First-principles data

## zinc-blende AlP in No. 216, F-on-P substitution, zero net charge, vacancy-interstitial-type complex with fluorine off-center, concentration 1x10^20 cm^-3
HSE06 (partly with r2SCAN force constants) + T-matrix and Boltzmann transport results
remark: the same calculation in r2SCAN missed its lab check
average defect scattering rate of 1 THz phonons from mass contrast alone: 0.0065 ns⁻¹
average defect scattering rate of 1.5 THz phonons from mass contrast alone: 0.035 ns⁻¹
average defect scattering rate of 2 THz phonons from mass contrast alone: 0.12 ns⁻¹
average defect scattering rate of 3 THz phonons from mass contrast alone: 0.84 ns⁻¹
average defect scattering rate of 4 THz phonons from mass contrast alone: 4.1 ns⁻¹
average defect scattering rate of 6 THz phonons from mass contrast alone: 9.4 ns⁻¹